DFT results

SevenNet-l3i5+D3(BJ) (machine-learned potential) predicts that a Sb atom occupying a Mg lattice site (Sb(Mg)) in monoclinic ordered Mg0.25Cd0.5Hg0.25S (Pm) (1 in 4) has a substitution energy E_sub of 3.24 eV.
DFT-r2SCAN predicts that tetragonal Ba2Ir4CuSb3 (P-4m2) has a lattice parameter a of 4.461 Å, a unit cell dimension c of 11.04 Å, a theoretical density of 11.13 g/cm³, an average nearest-neighbor distance of 2.795 Å and an average distance from Ba to its 16 nearest neighbors of 3.488 Å.
HISS predicts that rhombohedral Pd2AgSn4 (R-3m) has a computed electronic band gap of 0.00 eV.
Experimentally, Na2Ti6O13 (C2/m) has a band gap of 3.5 eV (powder). PBE0 gives Na2Ti6O13 (P-1) a computed maximum gap around the Fermi energy of 5.403 eV and a computed ε(lowest unoccupied) − ε(highest occupied) of 5.403 eV.